First-principles data

Compound & Space group & System & Method & Remark & Result \\
\hline
gaseous tetramethylethylenediamine (tmeda) & - & C atom (bonded to 3 H and N; one of 4 alike), molecule in isolation & RPBE ΔSCF on r2SCAN+rVV10 geometries & - & C 1s binding energy (referenced to the vacuum level, calibrated to one measured line) 291.10 eV; C 1s binding energy shift relative to C bonded to 4 H in gas-phase CH₄ 0.25 eV \\
amorphous In-Ga-Zn-O (In:Ga:Zn = 2:2:1) & - & O atom (neighbours Ga at 1.87 Å (which has 4 O), Zn at 2.03 Å (4 O), In at 2.26 Å (6 O), In at 2.61 Å (6 O)), quenched structure 8, no defects & DFT-r2SCAN & not checked against measurements; a learned potential made the glass & O 1s BE shift (initial state only) vs. mean O BE of the defect-free film -0.20 eV \\
gaseous RhBr(CO) & - & name: bromo(carbonyl)rhodium & binary-encounter-Bethe (BEB) theory on Hartree-Fock orbitals with an ωB97M-V threshold & not checked against measurements; Hartree-Fock's electronic state may differ from DFT's & total electron impact ionisation cross-section at 70 eV 11.9 Å²; total electron impact ionisation cross-section at 100 eV 11.6 Å²; total electron impact ionisation cross-section at 200 eV 9.31 Å²; total electron impact ionisation cross-section at 500 eV 5.57 Å²; total electron impact ionisation cross-section at 1000 eV 3.41 Å² \\
β-Ga2O3 & C2/m & Li on Ga's site, in its lowest form at each charge & DD-r2SCAN & not checked against measurements & (0/1−) defect level above the top of the valence band 2.13 eV; pressure coefficient of ε(0/-1) − EV -7 meV/GPa; pressure coefficient of the energy separation from the (0/-1) level up to the CBM 52 meV/GPa \\
Si₂W & - & surface step with line direction [11̄0] on the (110) plane, C11b structure, unreconstructed, one layer high, from the vicinal (1 1 -1) surface with terraces 7.8 Å wide, third lowest-energy edge termination in PBEsol at midway chemical potentials, whose least coordinated atom is W with 5 neighbours, with 1 fewer Si atom per period than the crystal and its terraces would have & LDA on rescaled PBEsol geometries & such dipoles came out smaller than the few measured ones & step dipole moment per repeat unit (positive when it reduces the work function) 0.365 D \\
magnesium in place of an titanium atom in amorphous TiSi & - & average over sites & DFT-r2SCAN & not checked against measurements; a learned potential made the glass; some hops differ from the host atom's; sites were chosen for an easy hop of the host's atom & energy gained on bringing a Ti vacancy from far away to a neighbouring site 0.19 eV; activation energy of the vacancy hop relative to that of Ti itself (difference in barriers minus vacancy binding) -0.74 eV \\
theta-NTa & P6̄m2, #187 & no grain boundaries, completely diffuse surface scattering, orientation average & r2SCAN + SOC + a Boltzmann size-effect model & not checked against measurements; its bulk resistivity comes from a calculation that missed its lab check & resistivity at 295 K for a film thickness of 5 nm 557 μΩ-cm; resistivity at 295 K for a film thickness of 10 nm 341 μΩ-cm; resistivity at 295 K for a film thickness of 20 nm 215 μΩ-cm; resistivity at 295 K for a film thickness of 50 nm 124 μΩ-cm \\
Si-site P at the symmetric tilt grain boundary with (103) boundary plane and [010] tilt axis in C11b MoSi₂ & - & 1 solute atom per 0.99 nm² & DFT-PBEsol & not checked against measurements & solute binding energy at the most stable site relative to a substitutional site in bulk MoSi₂, negative if bound 0.00 eV \\
Si(100)-(2×1), with one H on each dimer atom, after replacing 0.8 H per nm² by F & - & reaction H(surface) + 1/2 F2(g) → F(surface) + 1/2 H2(g), 1.18 nm² cell & rev-vdW-DF2//r2SCAN+rVV10 & r2SCAN+rVV10 missed its lab check on metals & coverage-averaged reaction energy, 0 → this coverage -3.69 eV \\
amorphous In-Ga-Zn-O (In:Ga:Zn = 1:3:6) & - & H atom (neighbours Zn at 1.82 Å (which has 3 O), Ga at 1.85 Å (4 O), In at 2.05 Å (5 O); nearest O at 2.44 and 2.51 Å) at an O vacancy holding one H (charge 0; as H on metal; the missing O was bonded to 1 In, 1 Ga and 2 Zn; nearest metals Zn at 1.7 Å, Zn at 1.9 Å, Ga at 2.2 Å, In at 2.3 Å and Zn at 2.8 Å) & HSE06 on r2SCAN geometries & not checked against measurements; a learned potential made the glass; it may ionize in a larger cell; this form is never the stable one in HSE06 & ¹H isotropic hyperfine coupling constant 101 MHz; ¹H hyperfine coupling tensor principal component (smallest in magnitude) 91.0 MHz; principal ¹H hyperfine coupling constant of intermediate magnitude 95.0 MHz; largest-magnitude eigenvalue of the ¹H hyperfine matrix 115 MHz \\
gaseous singlet NiH(SiH3)Cl2 & - & - & ωB97X-D3(BJ) & spin-contaminated; a species has a lower, rearranged form; a species is a high-lying singlet, not what would really form & μ 1.72 D \\
near-interfacial V_O in model 2 of an amorphous SiO₂/InGaZnO₄ bilayer, both layers amorphous & - & at a depth of 5.7 Å in amorphous SiO₂ from interface 2, 2-fold coordinated by Si & HISS & one site in one model; the same calculation in HSE06 missed its lab check & Et − Ev (+2/0), a-InGaZnO₄ 3.07 eV \\
L12 Cu₃Pt & - & - & PBEsol + Boltzmann transport with electron-phonon scattering & the same calculation in r2SCAN missed its lab check on Hall coefficients for a constant mean free path & ordinary RH at 295 K (low-field limit, negative if electron-like) -0.192 ×10⁻¹⁰ m³/C; Hall mobility limited by electron-phonon scattering at T = 295 K 5.8 cm² V⁻¹ s⁻¹ \\
bare Ru(0001) slab & - & dichlorobis(cyclopentadienyl)hafnium adsorbed on a full inhibitor layer of acetic acid (bound by AcOH → C2H3O2* + ½ H2; 7.6 per nm²), less one molecule per cell,, supercell area of 1.57 nm² & optB88-vdW//r2SCAN+rVV10 & not checked against measurements & energy change on adsorption of the intact molecule (negative if bound) -0.64 eV \\
pristine m-HfO₂(001) & - & ordered monolayer of the thiol C11H24OS (R-SH → RS* + H*, R = 11-hydroxyundecyl, H* on a surface anion), surface density 2.53 molecules per nm², 2 in each cell & rev-vdW-DF2 & this kind of calculation missed its lab check; such changes were mostly too negative; includes a rearrangement of the surface & vacuum level shift ΔE_vac on coating, excluding band bending -1.12 eV \\
potassium ad-atom on a free-standing InSe sheet one layer thick & - & - & r2SCAN+rVV10 + SOC & depends on the cell's size; such values missed their lab check & (0/1−) defect level above the top of the valence band 2.64 eV; (0/1−) defect level below the bottom of the conduction band -0.59 eV; defect level ε(0/-1) with respect to the vacuum level -3.60 eV \\
amorphous oxide of In and Zn in the atomic ratio 1:1 & - & O atom (bonded to 1 In and 3 Zn; 2.95 Å from the defect) at an O vacancy holding one H (charge +1; as H on metal; the missing O was bonded to 3 In and 1 Zn; nearest metals Zn at 2.0 Å, In at 2.2 Å, In at 2.2 Å, In at 2.7 Å and Zn at 3.3 Å) & LAK on r2SCAN geometries & such values missed their lab check; a learned potential made the glass & ¹⁷O quadrupole coupling constant (C_Q) -1.37 MHz \\
Al(C₂H₅)₂Cl* → Al(C₂H₅)Cl* + C₂H₅* on Al-terminated RuAl(100) & - & - & r2SCAN+rVV10//rev-vdW-DF2 & this method puts whole depositions too far uphill & ΔrE for separately adsorbed species 0.58 eV \\
the reactant complex of the gas-phase abstraction Ru(cymene)(tmm) + CH3 → Ru(cyclo[C(C(CH3)2)CHCHC(CH3)CHCH])(tmm) + CH4 & - & doublet; cymene: p-cymene, tmm: trimethylenemethane & PBE0-D3(BJ)//ωB97X-D3(BJ) & not checked against measurements & enthalpy relative to the separated reactants at 298 K -4.4 kJ/mol \\
amorphous SiOCN with 11 at.% H (Si₄₀O₄₀N₁₈C₁₀H₁₄ model) & - & reaction Si-O + NH3 → Si-NH2 + H-O of one molecule with one Si-O bond, at one 1.68 Å bond picked for a low transition state, with the attacked Si bonded to 2 O, 1 N and 1 C, and the leaving O to 2 Si at an angle of 153° to the bond & rev-vdW-DF2 on r2SCAN+rVV10 geometries & barely checked against measurements; the glass is a bond-switching model; probably about 0.2 eV too low, to judge by coupled cluster on molecules; the highest of 2 saddles & transition-state energy relative to the gas-phase molecule and pristine glass 0.65 eV \\
hydrogen interstitial close to the amorphous Al₂O₃/amorphous In₃GaZn₂O₈ interface & - & 5.8 Å from interface 1 in a-Al₂O₃, bonded to 1 O for q = +1 and to 2 Al for q = -1 & DFT-HSE06 & one site in one model; one charge is only metastable; its depth differs with its charge; this method missed its lab check; includes rebonding & ΔQ (+1/0) 6.7 amu^½ Å \\
substrate-free MoS₂ monolayer with sulfur vacancies on 1/16 of its top-face S sites and adsorbed TaCl₅ & - & non-dissociative adsorption, θ = 0.72 nm⁻² & r2SCAN+rVV10 & - & Q_Bader(adsorbate), net -0.04 e; ΔE_vac on adsorption -0.03 eV \\
Ta (single atom) / free-standing pristine 1L 1H-NbS₂ & - & - & rev-vdW-DF2 & not checked against measurements & Eb for penetration through the sheet, from the landing site 2.15 eV \\
hexagonal BN & - & S-on-N substitution, chemical potentials referenced to the elemental phases & r2SCAN+rVV10 with HSE06 band edges & not converged with the cell's size; not checked against measurements & formation energy with the Fermi level at midgap 4.79 eV; favored charge state for the Fermi level at the gap center 1 e \\
dissociative ionization of gas-phase PI₂ by electron impact to give PI⁺ + I + 2e⁻ & - & - & B2GP-PLYP-D3(BJ)//ωB97X-D3(BJ) & not checked against measurements & Eth (thermochemical, 0 K) 10.58 eV \\
a-InGaZnO (In:Ga:Zn = 4:1:1) with one O atom replaced by N & - & nearest neighbors of the original O atom: Ga (2.00 Å), Zn (2.07 Å), In (2.27 Å), In (2.30 Å), EF = EC, vs. ½N₂ and ½O₂ & HSE06 (relaxed in HSE06) & a learned potential made the glass; not checked against measurements, and a related check on crystals missed; one site in one model & E_form, charge state +1 4.91 eV; E_form, charge state -1 4.42 eV \\
amorphous In-Ga-Zn-O (In:Ga:Zn = 2:1:2) & - & Ga atom (bonded to 5 O at 1.84 to 2.28 Å), quenched structure 4, no defects & r2SCAN with semicore states & such values missed their lab check; a learned potential made the glass & C_Q (e²qQ/h) of ⁷¹Ga -23.7 MHz \\
the gas-phase dissociative electron attachment e⁻ + Si(nPr)(OMe)2 → Si(OMe)2 + nPr⁻ & - & - & ωB97M-V//ωB97X-D3(BJ) & not checked against measurements & Eth (thermochemical, 0 K) 1.48 eV \\
an isolated pair of neutral Be and Cl atoms & - & lowest electronic state found, classical scattering by the repulsive part of the potential, by centre-of-mass energy & scalar-relativistic LDA & not checked against measurements & momentum transfer cross-section σmt at a collision energy of 100 eV 1.78 Å²; momentum transfer cross-section σmt at a collision energy of 300 eV 0.830 Å²; momentum transfer cross-section σmt at a collision energy of 1000 eV 0.324 Å²; momentum transfer cross-section σmt at a collision energy of 3000 eV 0.110 Å² \\
gaseous RuMe3⁺ & - & triplet, cation of: trimethylruthenium & PBE0-D3(BJ)//ωB97X-D3(BJ) & the singlet is spin-contaminated, so the true gap is probably about twice this & S–T gap E_singlet − E_triplet (without ZPVE) 0.37 eV \\
orthorhombic CaCdPd & Pnma, #62 & after r2SCAN structural relaxation, unit cell with b < a < c & r2SCAN + SOC & - & Fermi velocity averaged over the Fermi surface 7.09 ×10⁵ m/s \\
cubic In₂LiRh & Fm3̄m, #225 & r²SCAN geometry & DFT-PBEsol & - & ρλ at constant λ 9.45 ×10⁻¹⁶ Ω m² \\